According to r2SCAN+rVV10, Ba6S5F (C2/m, no. 12) has a T_vis of a 10 nm film of 97 %, an energy width ΔE of the hyperbolic window of 0.00 eV and a ⟨ε_2^inter⟩ (800–2500 nm) of 0.29.

According to DFT (r2SCAN), Ba3Ca4Ag4 (Immm) has a T_vis of a 10 nm film of 58 %, an energy width ΔE of the hyperbolic window of 0.00 eV and a ⟨ε_2^inter⟩ (800–2500 nm) of 33.